First-principles data

compound; symmetry; system; functional; remark; result
Ca3Ga2Ge4; C2/m; (010) surface plane, 8.2 Å film; LDA; doubtful: it includes the strain energy of another functional's geometry; E_surf 1.0 J/m²
CsNa2H3; Immm; -; PBEsol; -; "aggregate shear-wave velocity V_S 2.099 km s⁻¹; elastic-constant Debye temperature T_D 258.6 K"
TiNb5Mo6; Immm; -; PBEsol; -; density of electronic states g(E) within roughly 0.4 eV on either side of the Fermi level 0.844 states/eV per atom
NaLi2CrO4; I-42m; neutral lithium on the chromium site (Li(Cr)), 32-atom cell; r²SCAN; -; "mean outward relaxation of the nearest neighbours around the defect 0.197 Å; maximum host-atom displacement 0.451 Å"
SrGa2Te4; Cccm; barium atom occupying a strontium lattice site (Ba(Sr)), 1 in 4; r²SCAN; -; "unit-cell parameter a 6.779 Å; lattice constant b 11.88 Å; unit-cell parameter c 11.94 Å; ⟨d_NN⟩ (dopant site, 8-fold coordination) 3.593 Å; ΔV_atom/V_atom 1.670 %"
WP2; Cmc21; C substituting for P (5-fold site), 12.5% C; HSE06; -; density of electronic states g(E) within roughly 0.4 eV on either side of the Fermi level 0.185 states/eV per atom
Hf2TiPd2Ni2Sb4; P1; cobalt atom occupying a nickel lattice site (Co(Ni)) (site 1 of 2), 1 in 6; r²SCAN; -; density of electronic states g(E) within roughly 0.4 eV on either side of the Fermi level 0.365 states/eV per atom
In5Ga3TeSe7; Pm; arsenic atom occupying a selenium lattice site (As(Se)) (site 1 of 7), 14.3% As; rVV10; -; calculated energy gap between occupied and unoccupied states 0.000 eV
SrFeCr2O8; P-3; -; r2SCAN+rVV10; -; "density of electronic states g(E) within roughly 0.4 eV on either side of the Fermi level 0.255 states/eV per atom; spin polarisation near the Fermi level -99.24 %; largest on-site spin moment 3.782 μ_B"
Ti3PtSe6; R-3; neutral selenium monovacancy (V(Se)), 30-atom cell; r2SCAN+SOC; -; density of electronic states g(E) within roughly 0.4 eV on either side of the Fermi level 0.560 states/eV per atom
CuAsO4; I-4; neutral H interstitial, 24-atom cell; HSE06; -; maximum host-atom displacement 0.357 Å
Ga2SSeTe; Cc; (010) surface, 6.9 Å film; r²SCAN; -; E_surf 0.5 J/m²
Mg2Pd3Cu3; Pmmm; neutral Cu-on-Mg antisite, 32-atom cell, from the pure elements; PET-OMAD-S (machine-learned potential); -; E_form 1.1 eV
inverse Heusler Mn2FeAl; F-43m; (110) surface plane, 4.0 Å film; PBEsol; doubtful; E_surf 2.4 J/m²
ZrPtIn; F-43m; -; PBEsol; -; density of electronic states g(E) within roughly 0.4 eV on either side of the Fermi level 1.221 states/eV per atom
K2TlAsCl6; R3; Sr substituting for K (site 1 of 2), 1 in 6; LDA; -; "total spin moment m_s of the cell 1 μ_B; largest on-site spin moment 0.594 μ_B"
In3Al2N4As; R3m; (11-20) surface plane, 5.3 Å film; PBEsol; -; calculated direct gap E_g,dir 0.350 eV
D019 WIr3; -; palladium atom occupying an iridium lattice site (Pd(Ir)), 1 in 18; r²SCAN; -; "unit-cell parameter a 5.511 Å; unit-cell parameter c 4.402 Å; ⟨d_NN⟩ (dopant site, 12-fold coordination) 2.749 Å; ΔV_atom/V_atom 0.141 %"
AgCuAlGaSe4; Pm; -; r²SCAN; -; "volumetric mass density 5.225 g/cm³; mean distance to the closest neighbouring atom 2.436 Å; unit-cell parameter a 7.133 Å; lattice constant b 3.941 Å; unit-cell parameter c 7.138 Å; conventional-cell β 112.4 °"
HfRu2Ge; Fm-3m; (110) surface plane, 4.4 Å film; PBEsol; -; density of electronic states g(E) within roughly 0.2 eV on either side of the Fermi level 0.740 states/eV per atom
Ti3W4; R-3m; (0001) surface, 6.3 Å film; LDA; -; density of electronic states g(E) within roughly 0.2 eV on either side of the Fermi level 1.430 states/eV per atom
ScZrFeGe2; C2/m; -; MACE-MPA-0 (machine-learned potential); -; heat of formation -0.7 eV/atom
Fe5Al3; Cmmm; -; PBEsol+DMFT; -; "largest long-lived d-shell local moment in the paramagnetic state 2.068 μ_B; maximum equal-time d-shell moment 2.443 μ_B"
FrScSe2; P6_3/mmc; (11-20) surface plane, 8.0 Å film; HSE06; -; electron affinity χ 1.7 eV